DFT results

compound	space group	case	functional	remark	result	experiment
AuCoSn6(11-20)	R-3	12.6 Å film	HSE06	doubtful: it includes the strain energy of another functional's geometry	surface energy σ 0.67 J/m²	-
Hf2PtS6	P-3m1	I-on-S substitution (IS) (site 3 of 3), 1 in 24	optB86b-vdW	doubtful	net μ_spin per cell 0.001 μ_B; largest on-site spin moment 0.000 μ_B	-
Cl6Li2RbY(11-20)	R-3	13.0 Å film	rev-vdW-DF2	-	E_vac − E_CBM 2.86 eV	-
Ag6BiSn	P4/mmm	-	mBEEF	-	density of states N(E) averaged over approximately EF ± 0.4 eV 0.274 states/eV per atom	-
MnSiSr	-	thin (100)-oriented layer, about 10 Å thick (on the ordered crystal's own axes), with Ca for the outermost Sr	r2SCAN	-	net magnetic moment μ 0.85 Bohr magnetons per atom	-
Cu2LaSbSn	-	thin (110)-oriented layer, about 9 Å thick ({100} on the underlying tetragonal axes), with Ag for the outermost Cu	HSE06	-	electron work function 3.93 eV	-
D0a NbPt3(100)	-	4.6 Å film	HSE06	-	theoretical band gap Eg 0.00 eV	-
AlGaTe3	Cc	-	r2SCAN	-	CBM effective mass 0.24 m₀	-
VCrB2	Amm2	W substituting for V, 1 in 7	r2SCAN	-	density of states N(E) averaged over approximately EF ± 0.4 eV 0.508 states/eV per atom	-
Y2ZrO5	C2/c	Cl substituting for O (site 3 of 3), 1 in 20	HSE06	-	theoretical maximum gap around the Fermi energy 4.143 eV; theoretical energy gap between occupied and unoccupied states 1.472 eV; net μ_spin per cell 1 μ_B; largest on-site spin moment 0.187 μ_B	-
BiK3Na3Sb	Cm	-	HSE06	-	theoretical band gap Eg 0.66 eV	-
BiCsSr	P4/nmm	-	HSE06	-	theoretical Eg^dir 1.399 eV	-
F6GaPd	P-1	-	PBEsol	-	density of states N(E) averaged over approximately EF ± 0.2 eV 0.591 states/eV per atom; Voigt–Reuss–Hill shear modulus 28.81 GPa; Young's modulus E in the Hill approximation 67.40 GPa; Voigt-Reuss-Hill Poisson ratio ν_VRH 0.170; longitudinal wave speed cL in a polycrystal 3.856 km/s; isotropic aggregate VS 2.432 km/s	-
rhombohedral AlBiO3	R3c	Pd-on-Al substitution (PdAl), 1 in 8	HSE06	-	a-axis lattice constant 5.400 Å; c-axis length 13.49 Å; average distance from the impurity site to the 6 nearest atoms 2.062 Å; change in average atomic volume 2.836 %	-
Fe7Mn(010)	Cmmm	9.8 Å film	PBEsol	doubtful	nearest-neighbor distance averaged over all atoms 2.392 Å; distance between the top and bottom atomic planes of the slab 7.902 Å; min. internuclear distance 2.267 Å	-
CHf2In2Ti4	I4/mmm	-	r2SCAN	-	mean atomic volume 17.6 Å3/atom	-
Ba2CdS3	Pnma	Sr-on-Ba substitution (SrBa) (10-fold site), 1 in 16	r2SCAN+D3(BJ)	-	substitution energy E_sub 0.25 eV	-
Ag3CuO4	Fmmm	-	r2SCAN	-	average nearest-neighbor distance around Cu (CN = 4) 1.868 Å	-
cubic BAs	F-43m	(110) surface, 16.9 Å film	HSE06@PBE	-	theoretical Eg^dir 2.294 eV	bulk BAs (F-43m): smallest direct gap = 4.12 eV (298 K, ellipsometry)
LiO6ScTi2	Pmc2_1	Zn-on-Li substitution (ZnLi), 1 in 4	PET-OMat-S (machine-learned potential)	-	substitution energy E_sub 2.07 eV	-
Cu2HfS3(010)	P2_1/m	5.5 Å film	r2SCAN	-	nearest-neighbor distance averaged over all atoms 2.266 Å; distance between the top and bottom atomic planes of the slab 4.311 Å; min. internuclear distance 2.196 Å	-
AlMoO8Sr4	Cmmm	neutral Mo self-interstitial (Mo_i), 28-atom cell	WC	-	density of states N(E) averaged over approximately EF ± 0.4 eV 0.256 states/eV per atom; spin polarisation near the Fermi level 68.86 %; net μ_spin per cell 8 μ_B	-
cubic BiRb3(110)	-	12.6 Å film	AM05	-	surface energy σ 0.24 J/m²	-
MgSc3S	Pm-3m	Se substituting for S, 12.5% Se	r2SCAN	-	a-axis lattice constant 4.891 Å; average distance from the impurity site to the 6 nearest atoms 2.506 Å; change in average atomic volume 1.270 %	-